DFT-PBEsol run on marcasite FeTe2 [Pnnm] finished: formation energy per atom = -0.3 eV/atom; vs experiment: formation enthalpy -17.2 kcal/mol (298 K)
DFT-PBEsol run on sodium silver sulfide Na3AgS2 [Ibam, orthorhombic], neutral Ag-on-Na antisite defect (site 1 of 2), 24-atom cell finished: theoretical largest gap near E_F = 1.816 eV, theoretical energy gap between occupied and unoccupied states = 1.816 eV